Calculated properties

| compound | symmetry | system | theory | remark | substitution energy [eV] |
|---|---|---|---|---|---|
| niobium(IV) selenide (NbSe2) | #194 | substitutional S impurity at the Se site (SSe) (site 2 of 2), 1 in every 32 substituted | HSE06+D3(BJ) | doubtful: the cells may differ in a second way, such as a distortion that only some of them made, so their differences needn't come from the stated change | -0.76 |
| In4Ga3N7 | #8 | substitutional C impurity at the N site (CN) (site 6 of 7), 1 in every 21 substituted | r2SCAN+D3(BJ)-ATM | - | 3.21 |
| Sc6RuP2 | #157 | substitutional Zr impurity at the Sc site (ZrSc) (11-fold site), 1 in every 18 substituted | r2SCAN | - | -0.10 |
| Pd3In | Pm-3m | Rh substituting for Pd, 1 in 24 | LDA | doubtful: it includes the strain energy of another functional's geometry | 0.73 |